Computed values

Task: estimate the r2SCAN+rVV10 result for monoclinic Na2UGeO6 (P21/m, no. 11).
Answer: calculated band gap Eg 2.4 eV

Task: estimate the HSE result for SnGe3O8 (Immm).
Answer: calculated band gap Eg 3.3 eV

Q: What does HSE give for melilite-type Ba2CuGe2O7?
A: The calculated band gap Eg is 4.0 eV.

Q: What does HSE give for monoclinic dithionitronium hexafluoroarsenate ((NS2)(AsF6)) (C2/m, no. 12)?
A: The calculated band gap Eg is 3.3 eV.